{"formula": "the reaction SiHCH3* → SiCH3* + H* on Mo/Si-terminated tetragonal MoSi2(110)", "xc": "harmonic transition-state theory on RPBE//rev-vdW-DF2", "remark": "no saddle was found on the path", "log10 of the forward rate constant in s⁻¹ at 200 °C": 12.9, "log10 of the forward rate constant in s⁻¹ at 300 °C": 13.1, "log10 of the forward rate constant in s⁻¹ at 400 °C": 13.1, "log10 of the reverse rate constant in s⁻¹ at 300 °C, per site at unit coverages": 12.9}